We ran HSE06 ΔSCF on r²SCAN geometries on an In atom (neighbours O at 2.03, 2.11, 2.11 and 2.12 Å; nearest metal Zn at 2.85 Å; 2.0 Å from the defect) at an O vacancy (charge +2; the missing O was bonded to 2 In, 1 Ga and 1 Zn; nearest metals In at 2.0 Å, Zn at 2.0 Å, In at 2.4 Å, Ga at 2.6 Å and Ga at 3.6 Å) in a-InGaZnO (In:Ga:Zn = 2:3:1) (remark: not checked against measurements; a learned potential made the glass; without the cell's charged background, about 0.2 eV higher per unit of positive charge) and found that its In 3d core-level binding energy shift relative to the In average in the defect-free film is 0.77 eV.
When Sn incorporated on the In sublattice complexed with the P vacancy in indium monophosphide (InP) (charge +2, atom: In with 3 P at 2.50 to 2.51 Å, 2.9 Å from the defect) is calculated with r²SCAN ΔSCF (remark: such values missed their lab check, which had only other elements; one k-point can split like atoms by about 0.3 eV), the In 3d binding energy shift with respect to the pristine bulk is 0.94 eV, the initial-state contribution to the In 3d core-level shift relative to the perfect crystal is 1.02 eV and the final-state contribution to the In 3d core-level shift relative to the perfect crystal is -0.08 eV.
When an In atom (with a share of the trapped electrons; neighbours O at 2.10, 2.16 and 2.24 Å; nearest metal Ga at 2.64 Å; 1.35 Å from the defect) at an O vacancy (charge 0; the missing O was bonded to 1 In and 2 Ga; nearest metals In at 1.4 Å, Ga at 1.5 Å, Ga at 2.5 Å, In at 3.4 Å and Ga at 3.6 Å) in amorphous In-Ga-O with In:Ga = 1:5 is calculated with LAK ΔSCF on r²SCAN geometries (remark: not checked against measurements; a learned potential made the glass), the In 3d core-level binding energy shift relative to the In average in the defect-free film is 0.02 eV.
We ran LAK ΔSCF on r²SCAN geometries on an In atom (with a share of the trapped electrons; neighbours O at 2.19, 2.20 and 2.26 Å; nearest metal Zn at 2.61 Å; 2.71 Å from the defect) at interstitial H (charge -1; as a hydroxyl; nearest metals Ga at 2.4 Å, In at 2.5 Å, Ga at 2.7 Å, Zn at 2.7 Å and In at 2.7 Å) in a-InGaZnO (In:Ga:Zn = 2:1:1) (remark: not checked against measurements; a learned potential made the glass; metals trap two of the electrons, and in HSE06 such forms are almost never as stable as charge +1; includes a lasting rearrangement of the glass; without the cell's charged background, about 0.2 eV higher per unit of positive charge) and found that its In 3d core-level binding energy shift relative to the In average in the defect-free film is -0.16 eV.
We ran HSE06 ΔSCF on r²SCAN geometries on an In atom (with a share of the trapped electrons; neighbours O at 2.07, 2.12 and 2.22 Å; nearest metal In at 2.86 Å; 3.28 Å from the defect) at interstitial H (charge -1; as a hydroxyl; nearest metals In at 2.6 Å, In at 2.6 Å, In at 2.8 Å, In at 2.9 Å and In at 3.3 Å) in amorphous In-Ga-O with In:Ga = 2:1 (remark: not checked against measurements; a learned potential made the glass; metals trap two of the electrons, and in HSE06 such forms are almost never as stable as charge +1; without the cell's charged background, about 0.2 eV higher per unit of positive charge) and found that its In 3d core-level binding energy shift relative to the In average in the defect-free film is -0.58 eV.
When an In atom (with a share of the trapped electrons; neighbours O at 2.10, 2.13 and 2.21 Å; nearest metal Zn at 3.01 Å; 2.43 Å from the defect) at interstitial H (charge -1; as a hydroxyl; nearest metals In at 2.4 Å, In at 2.7 Å, In at 2.8 Å, In at 2.8 Å and Zn at 3.2 Å) in amorphous In-Zn-O with In:Zn = 5:1 is calculated with LAK ΔSCF on r²SCAN geometries (remark: not checked against measurements; a learned potential made the glass; it may ionize in a larger cell; metals trap two of the electrons, and in HSE06 such forms are almost never as stable as charge +1; includes a lasting rearrangement of the glass; without the cell's charged background, about 0.2 eV higher per unit of positive charge), the In 3d core-level binding energy shift relative to the In average in the defect-free film is -0.26 eV.
When an In atom (with a share of the trapped electrons; neighbours O at 2.13, 2.13 and 2.18 Å; nearest metal Ga at 2.60 Å; 2.73 Å from the defect) at interstitial H (charge -1; as a hydroxyl; nearest metals In at 2.7 Å, In at 2.7 Å, In at 2.7 Å, In at 2.8 Å and Ga at 3.1 Å) in amorphous In-Ga-Zn oxide (In:Ga:Zn = 3:1:1) is calculated with LAK ΔSCF on r²SCAN geometries (remark: not checked against measurements; a learned potential made the glass; metals trap two of the electrons, and in HSE06 such forms are almost never as stable as charge +1; includes a lasting rearrangement of the glass; without the cell's charged background, about 0.2 eV higher per unit of positive charge), the In 3d core-level binding energy shift relative to the In average in the defect-free film is 0.13 eV.
We ran r²SCAN ΔSCF on an In atom (neighbours O at 2.05, 2.11, 2.11, 2.13 and 2.28 Å; nearest metal Ga at 2.84 Å; 2.27 Å from the defect) at an O vacancy (charge +2; the missing O was bonded to 1 In, 2 Ga and 1 Zn; nearest metals In at 2.3 Å, Ga at 2.3 Å, Ga at 2.4 Å, Zn at 2.9 Å and Ga at 3.0 Å) in amorphous In-Ga-Zn oxide (In:Ga:Zn = 3:2:1) (remark: not checked against measurements; a learned potential made the glass; without the cell's charged background, about 0.2 eV higher per unit of positive charge) and found that its In 3d core-level binding energy shift relative to the In average in the defect-free film is 0.50 eV.
We ran PBEsol ΔSCF on HSE06 geometries on an In atom (bonded to 5 O at 2.09 to 2.17 Å and 1 F at 2.21 Å; bonded to the added F; 4.4 Å into the amorphous InGaZnO4 from the interface) at an O vacancy with added H and F (charge +2; 2.9 Å into the amorphous InGaZnO4 from the interface) in a stack of a-SiO2/a-InGaZnO4 stack (remark: atoms' shifts narrowly missed their lab check; one small model of the interface; includes a wider rearrangement of the stack) and found that its In 3d core-level shift with respect to the mean binding energy in the interior of a-InGaZnO4 without the defect is 0.40 eV, its In 3d core-level shift in the initial-state approximation, relative to the average for atoms inside the amorphous InGaZnO4 in the absence of the defect is 0.39 eV and its final-state contribution to the In 3d core-level shift relative to the mean line inside defect-free amorphous InGaZnO4 is 0.01 eV.
When an In atom (neighbours O at 2.08, 2.10, 2.14, 2.17 and 2.21 Å; nearest metal Zn at 3.16 Å; 2.41 Å from the defect) at an O vacancy (charge +2; the missing O was bonded to 2 In and 1 Ga; nearest metals Ga at 2.2 Å, In at 2.3 Å, In at 2.4 Å, Zn at 3.0 Å and In at 3.0 Å) in a-InGaZnO (In:Ga:Zn = 4:1:1) is calculated with LAK ΔSCF on r²SCAN geometries (remark: not checked against measurements; a learned potential made the glass; includes a lasting rearrangement of the glass; without the cell's charged background, about 0.2 eV higher per unit of positive charge), the In 3d core-level binding energy shift relative to the In average in the defect-free film is 0.29 eV.
We ran LAK ΔSCF on r²SCAN geometries on an In atom (neighbours O at 2.18, 2.19, 2.20, 2.20 and 2.23 Å; H at 1.92 Å; nearest metal In at 3.03 Å; 1.92 Å from the defect) at an O vacancy holding one H (charge -1; as H on metal; the missing O was bonded to 3 In; nearest metals In at 1.7 Å, In at 1.9 Å, In at 2.2 Å, In at 3.3 Å and In at 3.7 Å) in amorphous In-Zn-O with In:Zn = 2:1 (remark: not checked against measurements; a learned potential made the glass; it may ionize in a larger cell; metals trap two of the electrons, and in HSE06 such forms are almost never as stable as charge +1; without the cell's charged background, about 0.2 eV higher per unit of positive charge) and found that its In 3d core-level binding energy shift relative to the In average in the defect-free film is 0.34 eV.